DFT results

We ran r2SCAN ΔSCF on an In atom (with a share of the trapped electrons; neighbours O at 2.20, 2.25, 2.41 and 2.44 Å; nearest metal Zn at 2.67 Å; 2.06 Å from the defect) at an O vacancy holding one H (charge -1; as H on metal; the missing O was bonded to 2 In, 1 Ga and 1 Zn; nearest metals In at 2.1 Å, Ga at 2.1 Å, Zn at 2.2 Å, In at 2.3 Å and Zn at 3.3 Å) in a-InGaZnO4 (remark: not checked against measurements; a learned potential made the glass; it may ionize in a larger cell; metals trap two of the electrons, and in HSE06 such forms are almost never as stable as charge +1; without the cell's charged background, about 0.2 eV higher per unit of positive charge) and found that its core-level In 3d binding-energy shift (relative to its element's mean in the defect-free film) is -0.59 eV.